## TiN [Fm-3m], interstitial Cl, most stable site, Cl takes a site of N and pushes that atom out, Cl next to 6 Ti and 6 N, host N displaced off the lattice sites, Cl taken from Cl2 gas
DFT (r2SCAN) results
remark: not checked against measurements; the small cell strains the interstitial, raising its energy
solution energy E_sol excluding zero-point energy: 8.44 eV
heat of solution with zero-point correction: 8.49 eV

## As-doped Si₃Ge (P-4m2, 2.08% of Si sites substituted, 7.5×10²⁰ cm⁻³), ordered alloy, periodic array of neutral dopants, site beside 2 Si and 2 Ge, at the undoped r2SCAN lattice, site symmetry mm2, no spin-orbit coupling
LAK on r²SCAN geometries results
remark: the same calculation in HSE06 missed its lab check; another form is close in energy, and other methods may prefer it
optical effective mass along the c axis (undoped host, rigid bands, same electron concentration): 0.439 m_0
optical effective mass for E ⊥ c (pure host, rigid bands, equal electron count): 0.465 m_0

## hydrolytic B-O cleavage of B(OH)₂-OSi(OH)₃ (a cluster representing borosilicate glass) by aqueous acid (H₃O⁺), 3 further explicit waters, etchant at 1 mol/L, associative path
ωB97M-V/SMD//B3LYP-D4 results
remark: this method missed its lab check; the change with temperature is unreliable; probably too high, as the hydronium must stay beside the bond
Gibbs energy of activation at 80 °C taken as the largest increase from the reactants or any preceding minimum: 87.3 kJ/mol
lg(k/s⁻¹) per bond from Eyring theory at 80 °C and c(etchant) = 1 mol/L: -0.1
Gibbs energy of activation at 160 °C taken as the largest increase from the reactants or any preceding minimum: 104.4 kJ/mol
lg(k/s⁻¹) per bond from Eyring theory at 160 °C and c(etchant) = 1 mol/L: 0.4

## W at the (213̄1) TB in hcp Ru, one solute atom per 0.93 nm²
DFT (r2SCAN) results
remark: only its sign was checked against measurements; the host has moments that may be an artifact
change in Griffith work of interfacial separation per solute atom (Rice-Wang, negative if embrittling), solute kept at the site where cleavage finds it: 0.52 eV
Δ(2γ_int), solute left at its as-cleaved site: 0.09 J m⁻²

## the gas-phase dissociative electron attachment e⁻ + LuOCl → LuO + Cl⁻
PBE0-D3(BJ)//ωB97X-D3(BJ) results
remark: not checked against measurements
thermochemical reaction threshold ΔE(0 K): 0.84 eV

## anatase TiO₂ co-doped with 1 Er on Ti and 1 F on O sites per 8 formula units, lowest arrangement found, stress-free, space group Cm, the ideal anatase cell's axes a ≤ b
DFT-PBEsol results
remark: the same calculation in r2SCAN+rVV10 missed its lab check; functionals disagree on whether it's polar; the cell is polar, so this may be a frozen ferroelectric's response
polar soft-mode frequency ωSM along a: 125 cm^-1
soft-mode frequency ωs in the b direction: 32 cm^-1
soft-mode frequency (E ∥ c): 253 cm^-1
fraction of the a-axis ionic permittivity due to the soft mode: 0.15
proportion of the ionic dielectric response along b arising from the soft phonon: 0.48
soft-mode fraction of the ionic dielectric constant along c: 0.11

## Os [P63/mmc], free-standing 0.69 nm thick (11-20) film, 5 atomic layers, 300 K, current along [1-100]
PBEsol on rescaled r²SCAN geometries results
remark: not checked against measurements
conductance per unit width in the ballistic limit: 8.66 G₀/nm
ballistic conductance normalised to cross-sectional area: 0.983 ×10¹⁵ S/m²
ballistic conductance per unit area relative to bulk: 0.865
conductivity normalised by its bulk value at the same constant τ: 0.342

## *CH₂NH → *CHNH + *H over W(110)
harmonic transition-state theory on rev-vdW-DF2 results
remark: this method missed its lab check on barriers
200 °C forward rate constant, log10(k/s⁻¹): 11.0
300 °C forward rate constant, log10(k/s⁻¹): 11.4
400 °C forward rate constant, log10(k/s⁻¹): 11.7
log₁₀(k_−1/s⁻¹), reverse step, per site with θ = 1 for each reacting adsorbate, T = 300 °C: 4.5
reactive sticking coefficient at 300 °C (log10): 0.0

## first reaction intermediate formed when HCl breaks the Ge-O bond of Ge(OH)₃-OGe(OH)₃ (a model cluster for GeO₂) in water, 3 further explicit waters, etchant at 1 mol/L, its parts already together, associative path; at this point: adduct
ωB97M-V/SMD//B3LYP-D4 results
WBI of the Ge–O bond to the leaving group: 0.56
intrinsic atomic orbital partial charge on the central germanium atom: 1.62 e
leaving-oxygen IAO charge: -0.92 e
Ge–Cl Wiberg index for the newly created bond: 0.51

## Ta3N5 [Cmcm], interstitial Mo
hybrid DFT (HSE06) results
remark: a lower state may be missing; less sure for a partly filled d or f shell; this method missed its lab check
(+2/+4) charge transition level above the VBM: 1.45 eV
(+2/+4) charge transition level below the CBM: 0.82 eV

## non-crystalline HfO₂ with 6.7 surface OH groups per square nanometer, reaction O-H* + HfCp(NMe2)3 → O-Hf(C5H5)(NMe2)2* + HNMe2 (HfCp(NMe2)3 = (cyclopentadienyl)tris(dimethylamido)hafnium) at a full inhibitor layer of 3-hexyne (bound by hexyne + H* → C6H11*; 2.5 per nm²), less one molecule per cell,, 1.19 nm² cell, gas at 10 Pa
transition-state theory on HSE06-D3(BJ)//r²SCAN+rVV10 results
remark: not checked against measurements; a spectator ligand has slipped on or left its metal; includes a rearrangement of the surface; one patch of a glass that a learned potential made; with estimated vibrations
common logarithm of the net per-site reaction rate in s⁻¹ at 150 °C, competition from other reactions ignored: 1.4
common logarithm of the net per-site reaction rate in s⁻¹ at 250 °C, competition from other reactions ignored: 0.4
common logarithm of the net per-site reaction rate in s⁻¹ at 350 °C, competition from other reactions ignored: -0.5

## ClF₃ on Si(100)(2×1) with a single OH and a single H on each dimer, the OH groups aligned on one side of the row, coverage 0.85 per nm², reacted: split into Cl (on Si) and 3 × F (on Si), 3 Cl-F bonds opened
rev-vdW-DF2//r²SCAN+rVV10 results
remark: not checked against measurements; other products may be lower
energy change on reactive adsorption of the gas-phase molecule (negative if exothermic): -10.36 eV

## α-In₂Se₃-structured Ga₂Se₃ single layer, at -1% biaxial strain, uniform polarization reversal at fixed lattice, starting with the fourfold metal below and sixfold above, s is the path length over all atoms
r²SCAN+rVV10 results
remark: not checked against measurements
energy relative to the start at s = 2.23 Å: 53.3 meV per 5-atom cell

## isolated neutral Ne–Br atom pair, lowest electronic state found, relative to the separate atoms
scalar-relativistic Hartree-Fock results
remark: not checked against measurements
pair potential V(r) at r = 1.6 Å: 6.578 eV
pair potential V(r) at r = 1.8 Å: 3.359 eV
pair potential V(r) at r = 2 Å: 1.693 eV
pair potential V(r) at r = 2.2 Å: 0.843 eV
pair potential V(r) at r = 2.4 Å: 0.414 eV
pair potential V(r) at r = 2.6 Å: 0.201 eV

## porous organosilicate glass (SiCOH) with two methyl groups to three Si (modelled as Si27C18O45H54), reaction Si-CH3 + HCl → Si-Cl + CH4 of one molecule with one Si-CH3 bond, at one 1.84 Å bond picked for a low transition state, with the attacked Si bonded to O at 1.62, O at 1.62, O at 1.63 and C at 1.84 Å, and the leaving C to 3 H and 1 Si at angles of 111°, 111° and 112° to the bond
r²SCAN+rVV10 results
remark: barely checked against measurements; the glass is a bond-switching model; probably about 0.2 eV too low, to judge by coupled cluster on molecules
relative TS energy ΔETS (w.r.t. the gas-phase reactant and guest-free glass): 1.44 eV
reaction barrier measured from the molecule's most stable state beside the bond: 1.83 eV

## free-standing monolayer 1H-MoS2 with two neighbouring S vacancies in the upper face, in a periodic sheet of 79 atoms
HSE06-D3(BJ) on r²SCAN+rVV10 geometries results
computed gap between the filled and empty levels at Γ: 1.47 eV

## low-density a-InGaZnO₄ (5.24 g/cm³) with interstitial O, at a site where it rests at charge 0 as a peroxide ion, with O bonded to Ga at 1.94 Å, Ga at 1.97 Å, and O bonded to Zn at 1.97 Å, In at 2.34 Å
DD-PBE0 results
remark: a learned potential made the glass; not checked against measurements, and a related check on crystals missed; a single hole may be bound too weakly; one site in one model; includes a lasting rearrangement of the glass
(-1/0) charge transition level below the CBM: 1.32 eV
(-2/-1) charge transition level below the CBM: 1.52 eV
acceptor ionization energy (-1/0): 2.58 eV
(-2/-1) charge transition level above the VBM: 2.39 eV

## alpha-quartz SiO₂, phosphorus on the silicon site (P_{Si}), net spin 1 μB at charge 0 and 0 μB at charge -1, in a metastable form at charge 0
hybrid DFT (HSE06) results
remark: one charge is never the lowest (negative U); one vibration describes it poorly; such values missed their lab check
Huang-Rhys parameter for charge state 0, from the relaxed geometry of charge state -1: 70
effective harmonic phonon energy of the q = 0 potential energy curve in the 0/-1 configuration coordinate diagram: 46 meV
Huang-Rhys parameter for charge state -1, from the relaxed geometry of charge state 0: 46
effective harmonic phonon energy of the q = -1 potential energy curve in the 0/-1 configuration coordinate diagram: 50 meV
photoluminescence linewidth at 0 K for recombination of a valence-band hole with the defect in charge state -1: 0.54 eV

## β-Si3N4 [P63/m], Fe on Si's site, charge +1, spin 5/2, about Cs symmetry, nucleus: Si with 4 N at 1.71 to 1.76 Å, 3.23 Å from the atom with the most spin
hybrid DFT (HSE06) results
remark: a state with opposed spins is lower; not HSE06's ground state; the isotropic part lacks core polarization
²⁹Si isotropic hyperfine coupling constant: 4.55 MHz
b(²⁹Si) (A∥ = a + 2b): -0.41 MHz

## amorphous SiOCN with 11% H (modelled as Si40O40N18C10H14), one Xe atom, at one cell's lowest site, centred 2.95 Å from the nearest atom of the undisturbed glass, closest contact Xe to H 2.97 Å
r²SCAN on r²SCAN+rVV10 geometries results
remark: not checked against measurements; the glass is a bond-switching model
E_sol (vs. free gas, < 0 if bound): -0.10 eV

## Ca and Hf co-doped wurtzite AlN (16.7% and 16.7% of cation sites, respectively), (0001) film at -3% biaxial strain, one quasi-random Al32Ca8Hf8N48 cell, single domain
r²SCAN+rVV10 results
e33 (clamped-ion): -0.66 C/m2
e33 (internal-strain contribution): 1.71 C/m2
clamped-ion elastic stiffness C33: 415 GPa

## MoCl* + H* → Mo* + HCl* step on the Si-terminated (110) facet of Mo₅Si₃
rev-vdW-DF2 results
remark: this method puts whole depositions too far uphill
ΔE_rxn (species adsorbed separately): 2.50 eV

## extra Ca atom in organosilicate glass (SiCOH) with one methyl group to each Si, mean over cells' lowest sites
r²SCAN+rVV10 on r²SCAN geometries results
remark: not checked against measurements; the glass is a bond-switching model
(0/+2) charge transition level above the VBM: 3.37 eV

## (100) germanium with a 2×1 dimer reconstruction and every dimer atom singly H-terminated, etch step (*Ge)2(*GeH)GeH + H2O(g) + H2O(g) → (*Ge)2GeH(OH) + *GeH2 + H2O(g) (H2O breaking the Ge-Ge dimer bond, with a second H2O as the proton's relay), 1.28 nm² cell
transition-state theory on r²SCAN+rVV10 results
remark: this method missed its lab check on barriers
log10(k/s⁻¹) for barrier crossing from the adsorbed state at 25 °C: -7.9
log10(k/s⁻¹) for barrier crossing from the adsorbed state at 250 °C: 0.2
log10(k/s⁻¹) for barrier crossing from the adsorbed state at 600 °C: 4.5